First-principles data

Compound  Symmetry  Functional  Remark  Bulk modulus B [GPa]
monoclinic BeMgPN₃  Cm  PBEsol  -  176
tetragonal Co₂GaV  P4/mmm  PBEsol  -  217
rhombohedral Ta₃NbTi₂N₆  R3  PBEsol  -  324
tetragonal Co₃Ru₃NbTa  P4mm  PBEsol  -  281
rhombohedral AgCu₃YMg  R3m  PET-OMAD-S (machine-learned potential)  -  94
tetragonal Ni₂AuTa  I4/mmm  MACE-MPA-0 (machine-learned potential)  -  222
monoclinic Ga₄Te₃Se  Pm  r2SCAN+D3(BJ)  -  27
orthorhombic Cu₂AuZr  Pmm2  EAM (force field)  doubtful: it relaxed to a cell whose proportions differ from the given one's by over 8%  122
orthorhombic ZnAgMg  Imma  PBEsol  -  84
rhombohedral LiIBr₂  R3̄m  SevenNet-l3i5 (machine-learned potential)  -  15
trigonal Zn₂PtHf₃  P3̄m1  PBEsol  -  146
trigonal Ge₂SnS₂Te  P3m1  PBEsol  doubtful: it relaxed to a cell whose proportions differ from the given one's by over 8%  47
tetragonal Ni₅TiSb  P4/mmm  PBEsol  -  171
monoclinic SiGeS₄  P2₁  rVV10  -  19
rhombohedral Ti₂FeLiO₆  R3  rigid-ion Morse (force field)  not the ground state  172
cubic Ni₄LaSc  F4̄3m  PBEsol  -  132
rhombohedral Y₂CS  R3m  PET-OMAD-S (machine-learned potential)  -  102
rhombohedral HgGeSb₂  R3̄m  PBEsol  -  65
Rb2MgO2  Ibam  PBEsol  -  42
rhombohedral Pt₂PdSb₂  R3̄m  HSE06  -  136
rhombohedral Cd₂Sn₂SSe₃  R3m  MACE-MPA-0 (machine-learned potential)  -  53
cubic GaMgCaSr  F4̄3m  HSEsol  -  30
monoclinic MgCd₂SeTe₂  C2  PET-OMAD-S (machine-learned potential)  -  46
LiMgPtSn  F-43m  PET-OMAD-S (machine-learned potential)  -  91